When an O vacancy near an interface of the Hf0.5Zr0.5O2/SiO2/Si(001) stack (1.3 Å into amorphous SiO2 from interface 4, the lower (001) face of Si against SiO2, site bonded to 2 Si) is calculated with TASK (remark: one site in one model; shallow levels aren't counted), the stable charge across the gap of Si is 0.00 e.